Computed values

According to r2SCAN+rVV10, Sm(OH)3 (12-30) (space group P63/m) has a surface energy of 0.64 J/m2.